Simulation summary

RbK2MnF5 (space group P4/mbm, tetragonal) was studied in PBE+U, where its formation energy from the elements equals -2.9 eV per atom.
Au2AgSn3 (space group P-3m1) was studied in PBE (remark: doubtful: it includes the strain energy of another functional's geometry), where its formation energy from the elements equals -0.1 eV per atom.
Sn3S2Se (space group P-3m1, trigonal) was studied in MS2 (remark: doubtful: it includes the strain energy of another functional's geometry), where its formation energy from the elements equals -0.4 eV per atom.
Within PW91, Ge7C (space group Amm2) is found to have a formation energy from the elements of 0.3 eV per atom.
Within SevenNet-0 (machine-learned potential), ordered W0.5Mo0.5AsI (space group P-6m2, hexagonal) (remark: doubtful: it includes the strain energy of another functional's geometry) is found to have a formation energy from the elements of 0.1 eV per atom.
Within PBE, Ta2MoSi6 (space group C222, orthorhombic) is found to have a formation energy from the elements of -0.5 eV per atom.
Hf2Nb2C3N (space group R3m, rhombohedral) was studied in LDA, where its formation energy from the elements equals -1.1 eV per atom.
MnFePtNi (space group Pmmm) was studied in revPBE (remark: not the ground state; doubtful: it includes the strain energy of another functional's geometry), where its formation energy from the elements equals -0.1 eV per atom.
Within PET-OMat-S (machine-learned potential), Li3Mg5 (space group P3m1, trigonal) is found to have a formation energy from the elements of 0.0 eV per atom.
Within PBEsol, AgAu3S2 (space group C2/m, monoclinic) (remark: doubtful: it includes the strain energy of another functional's geometry) is found to have a formation energy from the elements of 0.2 eV per atom.
CsLaO2 (space group P4mm, tetragonal) was studied in PBE (remark: doubtful: it includes the strain energy of another functional's geometry), where its formation energy from the elements equals -2.1 eV per atom.
SnSSe (space group C2, monoclinic) (ordered, space group C2) was studied in PBEsol, where its formation energy from the elements equals -0.3 eV per atom.